Computed values

When orthorhombic Cd3S2Te(010) surface (space group Imm2, orthorhombic) (6.4 Å film) is calculated with SevenNet-l3i5 (machine-learned potential), the E_surf is 0.34 J m⁻². When the (311) surface of Pd (space group Fm-3m) (5.8 Å film) is calculated with HSE (remark: doubtful: it includes the strain energy of another functional's geometry), the E_surf is 1.55 J m⁻². Experiment gives Pd (fcc, Fm-3m) a mean surface energy of 2.1 J/m². When orthorhombic Cr4N(010) surface (space group Fdd2, orthorhombic) (9.2 Å film) is calculated with HSE (remark: doubtful: it includes the strain energy of another functional's geometry), the E_surf is 2.67 J m⁻². When the (110) surface of Ca3CuN2O (space group P4/mmm) (4.9 Å film) is calculated with HISS (remark: doubtful: it includes the strain energy of another functional's geometry), the E_surf is 0.71 J m⁻². We ran mBEEF on orthorhombic YZn2Ge2(001) surface (space group Cmcm, orthorhombic) (6.0 Å film) (remark: doubtful: it includes the strain energy of another functional's geometry) and found that its E_surf is 1.09 J m⁻². When tetragonal CaBiO2I(100) surface (space group I4mm, tetragonal) (9.9 Å film) is calculated with GGA-PBEsol, the E_surf is 0.77 J m⁻². We ran GGA-PBEsol on the (001) surface of Pt5Cu6Zn (space group Immm) (5.7 Å film) and found that its E_surf is 2.07 J m⁻². We ran GGA-PBEsol on monoclinic InSn3Bi(010) surface (space group P2_1/m, monoclinic) (8.0 Å film) (remark: doubtful: the cells may differ in a second way, such as a distortion that only some of them made, so their differences needn't come from the stated change) and found that its E_surf is 0.46 J m⁻². When trigonal In3AlN3P(11-20) surface (space group P3m1, trigonal) (8.9 Å film) is calculated with vdW-DF2 (remark: doubtful: it includes the strain energy of another functional's geometry), the E_surf is 0.39 J m⁻². We ran r2SCAN+rVV10 on rhombohedral Sc4Pd2AgIn(10-10) surface (space group R-3m, rhombohedral) (5.5 Å film) (remark: doubtful: it includes the strain energy of another functional's geometry) and found that its E_surf is 1.51 J m⁻². When tetragonal FrK2CrO4(100) surface (space group I-42m, tetragonal) (12.7 Å film) is calculated with HSE (remark: doubtful: it includes the strain energy of another functional's geometry), the E_surf is 0.31 J m⁻². We ran r²SCAN on rhombohedral CdSn3Se4(10-10) surface (space group R-3m, rhombohedral) (6.0 Å film) and found that its E_surf is 0.28 J m⁻². We ran GGA-PBEsol on tetragonal PdAg4Zn5(101) surface (space group P4/mmm, tetragonal) (9.1 Å film) and found that its E_surf is 1.31 J m⁻². We ran r2SCAN+SOC on orthorhombic Y3GeTe2(100) surface (space group Immm, orthorhombic) (4.2 Å film) (remark: doubtful: it includes the strain energy of another functional's geometry) and found that its E_surf is 0.93 J m⁻². We ran GGA-PBEsol on hexagonal BaPdAs(11-20) surface (space group P-6m2, hexagonal) (10.8 Å film) and found that its E_surf is 0.90 J m⁻². When the (101) surface of Ag2Cu (space group P4/nmm) (8.2 Å film) is calculated with WC (remark: doubtful: it includes the strain energy of another functional's geometry), the E_surf is 1.24 J m⁻². When hexagonal Hf2GeN(11-20) surface (space group P6_3/mmc, hexagonal) (4.8 Å film) is calculated with r²SCAN, the E_surf is 1.75 J m⁻². We ran MACE-MPA-0 (machine-learned potential) on rhombohedral NiAg2Cu4(11-20) surface (space group R3m, rhombohedral) (5.3 Å film) and found that its E_surf is 1.12 J m⁻². We ran HSE on monoclinic BaCuSn(010) surface (space group C2/m, monoclinic) (8.7 Å film) (remark: doubtful: it includes the strain energy of another functional's geometry) and found that its E_surf is 0.78 J m⁻². We ran PET-OMat-S (machine-learned potential) on orthorhombic Y6RuRh5(010) surface (space group Cmmm, orthorhombic) (21.5 Å film) and found that its E_surf is 1.22 J m⁻². We ran GGA-PBEsol on the (100) surface of HfSbTe (space group Immm) (7.7 Å film) and found that its E_surf is 1.23 J m⁻². When orthorhombic Mn5Co(100) surface (space group Cmmm, orthorhombic) (7.0 Å film) is calculated with MEAM (force field), the E_surf is 1.65 J m⁻². We ran r²SCAN on tetragonal ThNiSi(110) surface (space group I4_1md, tetragonal) (4.3 Å film) and found that its E_surf is 1.55 J m⁻². When tetragonal Cu2ZrF8(101) surface (space group I422, tetragonal) (4.7 Å film) is calculated with SevenNet-l3i5 (machine-learned potential), the E_surf is 0.32 J m⁻².